First-principles data

Task: estimate the scalar-relativistic CCSD(T) result for an isolated neutral Be–Ta atom pair (lowest electronic state found, head-on collision, by centre-of-mass energy) (remark: not checked against measurements).
Answer: distance of closest approach (at 300 eV) 0.576 Å, distance of closest approach (at 1000 eV) 0.3844 Å and distance of closest approach (at 3000 eV) 0.246 Å

Task: estimate the PBEsol ΔSCF on r2SCAN+rVV10 geometries result for a Si atom (in C2H6ClSi; bonded to 2 C and Cl, and to N of the surface) of the adsorbed product of the step N-H* + SiMe3Cl → N-SiMe2Cl* + CH4 on β-Si3N4(0001) termination carrying 6.0 NH2 + 6.0 NH per nm² (coverage 0.67 per nm²) (remark: its lab check passed, but had no case like this; the product may have lower forms).
Answer: core-level Si 2p3/2 binding energy (from the vacuum level of the adsorbate-free surface, calibrated to one measured line) 105.40 eV and core-level Si 2p3/2 binding-energy shift (relative to the substrate's own line) 0.85 eV

Q: What does HSE06 hybrid DFT give for a vacancy of Ga next to a vacancy of N in wurtzite GaN (P63mc) (net spin 1 μB at charge -1 and 0 μB at charge -2) (remark: such values missed their lab check)?
A: The emission width at 0 K (electron capture at charge -1) is 0.43 eV.

Task: estimate the optB88-vdW//rev-vdW-DF2 result for the reaction AlH(CH3)2* → Al(CH3)2* + H* on Al-terminated θ-CuAl2(001) precovered with 15.7 Al per nm² (1.46 nm² cell) (remark: the same calculation in rev-vdW-DF2 missed its lab check on clean surfaces' barriers; the surface itself rearranges).
Answer: activation barrier from the adsorbed reactant 0.37 eV, reverse activation barrier from the separately adsorbed products 0.18 eV, energy of the transition state relative to the gas-phase reactant -1.05 eV and energy of the transition state less that on the clean surface, both relative to the gas 0.08 eV

Task: estimate the scalar-relativistic r2SCAN result for an isolated pair of neutral H and Y atoms (lowest electronic state found, spin-unrestricted).
Answer: expectation value of S² (1.2 Å apart) 0.00, expectation value of S² (1.3 Å apart) 0.00, expectation value of S² (1.4 Å apart) 0.00 and expectation value of S² (1.5 Å apart) 0.00

Task: estimate the LDA on r2SCAN+rVV10 geometries result for a polar o-phase (Pca21) ZrO2 (101) film with 8 layers of metal ions and vacuum on both sides (polar axis c, with 1 HCl taken up on each face per 37 Å² cell, faces named by its polarization as cut) (remark: not checked against measurements).
Answer: energy of the crystal that it was cut from relative to the bulk monoclinic (P21/c) phase 40.1 meV per cation

Task: estimate the RPBE//r2SCAN+rVV10 result for the reaction Ti* + 2 Al(CH3)3(g) → [2 Al in Ti's place, with 2 CH3 adsorbed]* + Ti(CH3)4(g) at a top Ti atom (originally bonded to 5 O) on bare rutile TiO2(110) (1.15 nm² cell) (remark: not checked against measurements; a state may be metastable; sensitive to the slab's thickness; the new atom lies far from the old one's site).
Answer: reaction energy of the conversion -0.51 eV

Task: estimate the r2SCAN+rVV10 result for a surface Ru atom (bonded to 9 Ru, and to C of the adsorbate; level with the adsorbate-free surface's top heavy atom; one of 3 alike) beside the adsorbed product of the step Ru(dmbd)(CO)3 → Ru(dmbd)(CO)2* + CO* (dmbd = 2,3-dimethylbutadiene) on clean (0001) surface of ruthenium (coverage 0.99 per nm²) (remark: the product may have lower forms).
Answer: shortest bond length Ru-Ru 2.57 Å, longest bond length Ru-Ru 2.82 Å and bond length Ru-C (to the adsorbate) 2.17 Å

Task: estimate the r2SCAN (VASP) result for C on Si's site at the quadruple Shockley stacking fault (4,4) on (0001) in SiC (P63mc) (4H polytype, Zhdanov numbers counted towards the Si face, charge 0) (remark: not checked against measurements).
Answer: segregation energy (on the site nearest the fault plane, negative if bound, from the bulk's cubic site) 0.037 eV and segregation energy (on the lowest site near the fault, negative if bound, from the bulk's cubic site) -0.013 eV

Q: What does HSE06 on r2SCAN+rVV10 geometries give for Pca21-phase ZrO2 in which Si fills adjacent cation planes normal to a in turn, on 12.5% of the cation sites (stress-free, Zr28Si4O64 cell) (remark: not checked against measurements)?
A: The calculated band gap (counting any defect levels) is 5.14 eV.

Task: estimate the r2SCAN meta-GGA result for a Zn atom (bonded to 4 O at 1.90 to 2.26 Å) in amorphous In-Ga-Zn oxide (In:Ga:Zn = 1:1:2) (defect-free, quenched sample 4) (remark: such values missed their lab check; a learned potential made the glass).
Answer: quadrupole coupling C_Q of ⁶⁷Zn 37.4 MHz and field-gradient asymmetry η 0.81

Q: What does B2GP-PLYP-D3(BJ)//ωB97X-D3(BJ) give for gaseous TaMe⁺ (quartet, cation of: methyltantalum) (remark: the doublet is spin-contaminated, so the true gap may differ much)?
A: The electronic energy of the doublet relative to the quartet is 0.29 eV.

Q: What does HSE06 on r2SCAN geometries give for slip by 1/2[1-10] on (111) in Ge (Fd-3m) (in the shuffle set, with 10×10²⁰ free electrons per cm³) (remark: not checked against measurements; the cell has little or no gap)?
A: The unstable stacking fault energy (relaxed only along the normal) is 1188 mJ/m².

Q: What does detailed balance with unit sticking on r2SCAN+rVV10//rev-vdW-DF2 give for ScCp3 adsorbed on Sc/Si-terminated ScSi(010) (axes c < a < b) (remark: the same calculation in rev-vdW-DF2 missed its lab check on binding energies)?
A: The log10 of the desorption rate constant in s⁻¹ (200 °C) is 0.6, the log10 of the desorption rate constant in s⁻¹ (300 °C) is 3.5 and the log10 of the desorption rate constant in s⁻¹ (400 °C) is 5.5.

Task: estimate the HSE06 hybrid DFT result for F-decorated O vacancy near the interface of amorphous HfO2 on amorphous In3GaZn2O8 (6.4 Å into the amorphous In3GaZn2O8 from interface 1) (remark: one site in one model; shallow levels aren't counted).
Answer: stable charge across the gap of amorphous In3GaZn2O8 1 e

Q: What does unimolecular rate theory on CCSD(T)//PBE0-D3(BJ) give for gaseous Al(CH3)2I (10 Pa in 100 Pa of N2) (remark: the same calculation in ωB97M-V missed its lab check on main-group rates)?
A: The log10 of an upper bound on the total one-step unimolecular decomposition rate in s⁻¹ (100 °C) is -29.4, the log10 of an upper bound on the total one-step unimolecular decomposition rate in s⁻¹ (200 °C) is -19.4, the log10 of an upper bound on the total one-step unimolecular decomposition rate in s⁻¹ (300 °C) is -12.8, the log10 of an upper bound on the total one-step unimolecular decomposition rate in s⁻¹ (400 °C) is -8.2 and the temperature at which an upper bound on the total one-step unimolecular decomposition rate reaches 0.01 s⁻¹ is 615 °C.

Task: estimate the ωB97M-V without VV10//ωB97X-D3(BJ) result for gaseous SiCl3(OH) (name: trichloro(hydroxy)silane) (remark: not checked against measurements).
Answer: mean static electronic polarizability 10.1 Å³

Task: estimate the ωB97X-D3(BJ) result for the gas-phase ligand exchange MoCl5 + SiH2I2 → MoCl4I + SiH2ClI.
Answer: reaction entropy at 298 K and 1 bar 5.7 J/(mol K) and zero-point contribution to the reaction enthalpy 0.1 kJ/mol

Q: What does r2SCAN meta-GGA give for an O atom (neighbours Ga at 1.86 Å (which has 4 O), Zn at 1.95 Å (4 O), In at 2.13 Å (6 O); 1.99 Å from the defect) at an O vacancy (charge +2; the missing O was bonded to 2 Ga and 1 Zn; nearest metals Ga at 2.1 Å, Zn at 2.2 Å, Ga at 2.6 Å, Zn at 3.0 Å and In at 3.2 Å) in amorphous InGaZnO4 (remark: not checked against measurements; a learned potential made the glass; without the cell's charged background, about 0.2 eV higher per unit of positive charge; with the core hole its sign may differ)?
A: The initial-state O 1s binding-energy shift (relative to its element's mean in the defect-free film) is 0.14 eV and the initial-state O 1s binding-energy shift (relative to the same atom without the defect) is 0.81 eV.

Task: estimate the PBE0-D3(BJ) result for the gas-phase reaction W(C2H4)(CO)5 → W(CO)5 + C2H4.
Answer: W-C distance to the leaving ligand in the reactant 2.394 Å, total Wiberg-Mayer bond order to the leaving ligand 0.67, Bader charge on the leaving ligand in the reactant -0.11 e and electronic dissociation energy to unrelaxed fragments 187 kJ/mol

Task: estimate the detailed balance with unit sticking on optB88-vdW//rev-vdW-DF2 result for Al(CH3)2Cp adsorbed on Al/Sc-terminated Al3Sc(111) (remark: the same calculation in rev-vdW-DF2 missed its lab check on binding energies).
Answer: log10 of the desorption rate constant in s⁻¹ (200 °C) 3.8, log10 of the desorption rate constant in s⁻¹ (300 °C) 6.3 and log10 of the desorption rate constant in s⁻¹ (400 °C) 8.0

Q: What does DFT (PBEsol) give for an ordered alloy with Sb on 1 of 8 N sites in AlN (P63mc) (wurtzite structure, neutral Al8N7Sb cell of symmetry P3m1, in tension along [0001], other stresses relaxed) (remark: not checked against measurements; earlier instabilities weren't tested)?
A: The ideal tensile strength (first peak of the true stress) is 21.8 GPa, the engineering tensile strain at the peak stress is 10 % and the change in the ideal tensile strength from the pure host's is -47.1 %.

Task: estimate the ωB97M-V//ωB97X-D3(BJ) result for the gas-phase dissociation SnMe3(OSiMe3)⁻ → SnMe3 + OSiMe3⁻ (remark: not checked against measurements; the ion is at best metastable).
Answer: dissociation energy at 0 K 1.24 eV

Task: estimate the ωB97X-D3(BJ) result for gaseous InClBr⁻ (singlet, anion of: bromochloroindium).
Answer: harmonic wavenumber (mode 1 of 3 in ascending order) 76 cm-1, harmonic wavenumber (mode 2 of 3 in ascending order) 172 cm-1 and harmonic wavenumber (mode 3 of 3 in ascending order) 246 cm-1

Task: estimate the HSE06 hybrid DFT result for oxygen interstitial (O_i) in amorphous In-Ga oxide with In:Ga = 1:1 (at a site where it rests at charge 0 as a peroxide ion, with O bonded to Ga at 1.89 Å, In at 2.21 Å, and O bonded to In at 2.15 Å, Ga at 2.27 Å, In at 2.37 Å) (remark: a learned potential made the glass; not checked against measurements, and a related check on crystals missed; a single hole may be bound too weakly; one site in one model).
Answer: transition level below conduction band (0/-1) 0.80 eV, transition level below conduction band (-1/-2) 1.08 eV, transition level above valence band (0/-1) 1.77 eV and transition level above valence band (-1/-2) 1.48 eV

Task: estimate the HSE06 hybrid DFT result for Ce-substituted wurtzite Zn0.67Mg0.33O (cation-site fraction 4.17%) with compensating cation vacancies (cation-site fraction 4.17%) (stress-free, one quasi-random Zn28Mg16Ce2O48 cell, single domain) (remark: not checked against measurements).
Answer: piezoelectric constant e33 1.41 C/m², piezoelectric constant e31 -0.40 C/m², piezoelectric constant e15 -0.33 C/m² and piezoelectric constant e31,f of a clamped film -1.22 C/m²

Task: estimate the HSE06 ΔSCF on r2SCAN+rVV10 geometries result for an N atom (in C6H18HfN3; bonded to 2 C and Hf; one of 2 alike) of the adsorbed product of the step N-H* + Hf(NMe2)4 → N-Hf(NMe2)3* + HNMe2 on aminated monoclinic HfO2(001), with 3.8 bridging NH2 and 3.8 bridging OH per nm² (coverage 0.95 per nm²) (remark: not checked against measurements; the surface is metastable, as it has a lower form; the product may have lower forms).
Answer: core-level N 1s binding-energy shift (relative to N bonded to 2 C and Hf in gaseous Hf(NMe2)4) -1.12 eV

Q: What does rev-vdW-DF2 give for the reaction CHNH* → CNH* + H* on Mo(111) (remark: this method missed its lab check)?
A: The activation barrier from the adsorbed reactant is 0.32 eV.

Q: What does TASK give for the H interstitial at the interface of coherently strained Si0.75Ge0.25 on Si(001) (1.3 Å into the Si0.75Ge0.25 from interface 1, bonded to 2 Si at charge +1, bonded to 1 Si at charge -1) (remark: one site in one model; shallow levels aren't counted; its depth differs with its charge)?
A: The stable charge with the Fermi level at the VBM of Si0.75Ge0.25 is 1 e and the stable charge with the Fermi level at the CBM of Si0.75Ge0.25 is -1 e.

Task: estimate the PBE0-D3(BJ)//ωB97X-D3(BJ) result for the reactant complex of the gas-phase ligand exchange RuF5 + Al(CH3)3 → Ru(CH3)F4 + Al(CH3)2F (quartet) (remark: not checked against measurements).
Answer: enthalpy at 298 K relative to the separated reactants -151.9 kJ/mol

Q: What does ωB97M-V/SMD//B3LYP-D4 give for the aqueous cleavage of the Si-O bond of Si(OH)F2-OH by HF with H3O⁺ (3 further explicit waters, etchant at 1 mol/L, its parts already together, associative path) (remark: this method missed its lab check)?
A: The Gibbs energy of the product complex relative to the separated reactants (25 °C) is 18.5 kJ/mol.

Task: estimate the r2SCAN ΔSCF on r2SCAN+rVV10 geometries result for a Si atom (in C4H13N2Si; bonded to H and 2 N, and to O of the surface) of the adsorbed product of the step O-H* + SiH(NMe2)3 → O-SiH(NMe2)2* + HNMe2 on (101) surface of α-cristobalite SiO2 with a single-silanol density of 4.9 nm⁻² (coverage 0.61 per nm²) (remark: its lab check passed, but had no case like this; the product may have lower forms).
Answer: core-level Si 2p3/2 binding energy (from the vacuum level of the adsorbate-free surface, calibrated to one measured line) 107.30 eV, core-level Si 2p3/2 binding-energy shift (relative to the substrate's own line) -1.35 eV, initial-state part of the Si 2p3/2 shift (relative to the substrate's own line) -1.10 eV and final-state (screening) part of the Si 2p3/2 shift (relative to the substrate's own line) -0.25 eV